DFT-PBEsol run on ScRuCo2C in #123, +2% (001) biaxial strain, out-of-plane dimension fixed finished: lowest optical phonon at the zone centre (negative if imaginary) = 157.0 cm⁻¹
DFT-HSE06 run on HfSc3Ir2 in Fmm2 finished: volume = 20 Å³ per atom
DFT-r2SCAN run on fluorite-type PtSn2, +2% (111) biaxial strain, out-of-plane dimension fixed finished: lowest optical phonon at the zone centre (negative if imaginary) = 111.8 cm⁻¹
DFT-r2SCAN run on Si5C in #156 finished: lowest optical phonon at the zone centre (negative if imaginary) = 109.2 cm⁻¹
DFT-r2SCAN run on SrLuZn2Si2 in #164 finished: density = 5.927 g/cm³, mean distance to the nearest neighbour = 2.654 Å, lattice constant a = 4.133 Å, lattice constant c = 8.514 Å, mean distance from the Lu site to its 12 nearest neighbours = 3.030 Å
DFT-PBEsol run on strontiofluorite (SrF2), initially fluorite-type finished: longitudinal speed of sound in a polycrystal = 5.243 km/s, transverse speed of sound in a polycrystal = 2.814 km/s, elastic Debye temperature = 371.4 K; vs observed: longitudinal speed of sound = 5.248 km/s (fluorite, 295 K, Hill average of single-crystal constants, ultrasonic pulse), transverse speed of sound = 2.852 km/s (260 K, Hill average of single-crystal elastic constants), Debye temperature = 380 K
TPSSh run on K2BaTa2O7 in #139 finished: computed smallest direct gap = 3.358 eV
DFT-PBEsol run on IrPtNiAl3 in #99 finished: formation energy = -0.9 eV per atom
CHGNet 0.3.0 (machine-learned potential) run on zinc-blende InP in F-43m, +2% biaxial strain in the (110) plane finished: energy relative to the unstrained cell = 3.364 meV/atom, mean in-plane stress, positive in tension = 1.009 GPa
DFT-HSE06 run on V2CPb in #194 finished: volume = 14 Å³ per atom
DFT-r2SCAN run on MgZnTe2 in #160, biaxially strained by +1.5% in the (0001) plane finished: computed smallest direct gap = 1.689 eV
MACE-MPA-0 (machine-learned potential) run on Ga3BN2P2 in #115, in the Al3BN2P2 lattice (remark: without LO-TO splitting) finished: highest zone-center phonon = 489 cm⁻¹